Calculated properties

Crystal & Space group & System & Theory & Result \\
\hline
monoclinic AgCd2AlSe4 & No. 8 & -3% uniaxial strain along [100] & r2SCAN & energy difference ΔE with respect to the unstrained lattice 3.109 meV/atom; applied uniaxial stress (σ > 0 for tension) -1.124 GPa \\
rhombohedral Zn6S3Se2Te & No. 160 & +3% shear strain between [0001] and [1-100] & PBEsol & calculated bandgap 0.23 eV \\